Simulation summary

Sr₁₅B₄N₁₄ in P4 / r²SCAN / heat of formation -1.00 eV/atom
barium orthoarsenate in R-3m / HSE06 / heat of formation -2.38 eV/atom; vs observed: formation enthalpy -3421.7 kJ/mol (298.15 K)
Ni₃Al₂Si in P-3m1 / PBEsol / heat of formation -0.63 eV/atom
Mg₂Hf₅B₈ in P-3m1 / r²SCAN / heat of formation -0.84 eV/atom
Co₁₀Ge₃Si₇ in P2₁ / r²SCAN / heat of formation -0.33 eV/atom
KSc₂₁Te₃₂ in P2/m / r2SCAN+rVV10 / heat of formation -1.42 eV/atom
NaSr₄Ni₆Cd in P-3m1 / r2SCAN+rVV10 / heat of formation -0.01 eV/atom
BZO in Imma / r²SCAN / heat of formation -3.60 eV/atom; vs observed: BaZrO3 (Pm-3m): formation enthalpy -1779.5 kJ/mol (298 K)